With DFT-r2SCAN, we obtain for the (110) face of tetragonal RuNi (space group P4/mmm, #123) (7.2 Å film) a mean distance to the nearest neighbour of 2.485 Å, a distance between the film's outermost nuclei of 5.327 Å and a shortest distance between two atoms of 2.467 Å. With DFT-PBE, we obtain for the (110) surface of zinc-blende GaP (space group F-43m) (9.7 Å film) a mean distance to the nearest neighbour of 2.362 Å, a distance between the film's outermost nuclei of 8.192 Å and a shortest distance between two atoms of 2.341 Å. With DFT-r2SCAN, we obtain for the (001) face of stranskiite (Zn<sub>2</sub>CuAs<sub>2</sub>O<sub>8</sub>) (6.3 Å film) a mean distance to the nearest neighbour of 1.743 Å, a distance between the film's outermost nuclei of 4.799 Å and a shortest distance between two atoms of 1.668 Å. With DFT-PBEsol, we obtain for the (10-10) face of wurtzite gallium arsenide (space group P6<sub>3</sub>mc, #186) (13.9 Å film) a mean distance to the nearest neighbour of 2.438 Å, a distance between the film's outermost nuclei of 12.11 Å and a shortest distance between two atoms of 2.376 Å. Calculations on the (100) surface of Pt2InAs (space group Pmn21) (3.7 Å film) with DFT-PBEsol yield a mean distance to the nearest neighbour of 2.515 Å, a distance between the film's outermost nuclei of 2.899 Å and a shortest distance between two atoms of 2.458 Å. Calculations on the (11-20) face of rhombohedral ordered Cd<sub>0.5</sub>Zn<sub>0.5</sub>O (space group R3m, #160) (5.0 Å film) with DFT-PBEsol yield a mean distance to the nearest neighbour of 1.940 Å, a distance between the film's outermost nuclei of 3.604 Å and a shortest distance between two atoms of 1.847 Å. With DFT-PBE, we obtain for the (010) face of monoclinic KSb (space group P2<sub>1</sub>/c, #14) (10.6 Å film) a mean distance to the nearest neighbour of 3.199 Å, a distance between the film's outermost nuclei of 9.345 Å and a shortest distance between two atoms of 2.766 Å. With DFT-PBEsol, we obtain for the (11-20) face of trigonal NiPtRu<sub>2</sub> (space group P3m1, #156) (4.0 Å film) a mean distance to the nearest neighbour of 2.419 Å, a distance between the film's outermost nuclei of 2.702 Å and a shortest distance between two atoms of 2.290 Å.